Simulation summary

Task: estimate the DFT (r2SCAN) result for Hf3Co2Si3 (Cmcm) (no spin).
Answer: modulus of rigidity 113 GPa and Young's modulus (Y) 282 GPa